Within r2SCAN, neutral antisite ruthenium on the aluminum sublattice (RuAl) (site 3 of 6) in Al6Cu2RuW (space group Amm2) (30-atom host supercell, chemical potentials taken from the elemental phases) is found to have a defect formation enthalpy ΔHf of -0.70 eV.
VNbHf4Ge4 (space group P4/m) was studied in LDA (remark: doubtful: it includes the strain energy of another functional's geometry), where its mixing enthalpy with respect to P4/mbm Hf2NbGe2 and P4/mbm Hf2VGe2 equals 4.674 meV/atom.
Within TM, Sc2FeAl4Ge2 (space group I4/mmm) is found to have a N(E) within ~0.2 eV of EF of 0.444 states/eV per atom.
Within HISS, Mg8Al15Ge (space group C2) is found to have a N(E) within ~0.4 eV of EF of 0.366 states/eV per atom.
Within BEEF-vdW, an iron-on-titanium substitution (FeTi) in Sn3TiSSe7 (space group P3m1) (sublattice concentration 1/4) is found to have a ΔE_sub of 3.20 eV.
Within r2SCAN+rVV10, an antimony-on-tellurium substitution (SbTe) (site 2 of 3) in ZnCd2Mg3Te6 (space group P-4m2) (sublattice concentration 1/24) is found to have a computed HOMO-LUMO gap of 0.000 eV.
Within SCAN, neutral antisite aluminum on the rhodium sublattice (AlRh) in AlRh2Ta (space group I4/mmm) (cell size N_atoms = 32) is found to have a N(E) within ~0.4 eV of EF of 0.493 states/eV per atom.
A cadmium-on-silicon substitution (CdSi) in diplatinum silicide (space group I4/mmm) (sublattice concentration 1/8) was studied in PBEsol (remark: doubtful: the cell's symmetry or starting geometry may have kept it from a lower structure), where its ΔE_sub equals 2.59 eV.
Within MACE-MPA-0 (machine-learned potential), a neutral nitrogen vacancy (VN) in Al2InYN4 (space group I-4) (40-atom host supercell, chemical potentials taken from the elemental phases) is found to have a defect formation enthalpy ΔHf of 2.86 eV.
The (1 1 0) face of Bi4Y5S (space group I4/m) (slab thickness = 13.6 Å) was studied in r2SCAN, where its electron work function equals 3.79 eV.
Within PBEsol, a (101) film of Ti2WSi2 (about 11 Å thick (on the ordered crystal's own axes), with Nb for the outermost Ti) is found to have an average nearest-neighbor distance of 2.458 Å, an out-of-plane distance between the outermost atoms of 10.02 Å and a distance from a substituted site to the nearest host atom in the film of 2.456 Å.
Rb2Cs2Au8As3P (space group C222) was studied in PBEsol, where its hole eff. mass (directional harmonic avg.) equals 0.216 mₑ, its median optical transition energy equals 1.975 eV and its mixing enthalpy with respect to I-4m2 RbCsAu4P2 and I-4m2 RbCsAu4As2 equals 0.893 meV/atom.